| Crystal | Space group | Case | Method | Result |
|---|---|---|---|---|
| BaSrNBr | R3m | - | PET-MAD-S 1.6 (machine-learned potential) | lowest optical phonon at the zone centre (negative if imaginary) 68.96 cm⁻¹ |
| CaSi2 | P4332 | - | DFT-PBE | bulk modulus 63 GPa |
| Y₂GaN₃ | I4/mmm | at the lattice parameters of Y₂InN₃ | DFT-PBEsol | bulk modulus 117 GPa |
| ordered AlAs₀.₅Sb₀.₅ | Cm | - | DFT-PBEsol | lattice constant a 21.78 Å; lattice constant b 4.193 Å; lattice constant c 7.253 Å; density 3.998 g/cm³; mean distance to the nearest neighbour 2.527 Å; β of the conventional cell 109.4 ° |